Al₄AsPSb₂ in No. 25, ordered, space group Pm, 62% unlike pairs
functional: PW91
remark: doubtful: it includes the strain energy of another functional's geometry
configurational energy relative to the ordered Pm structure containing 46% unlike pairs: 16.77 meV atom⁻¹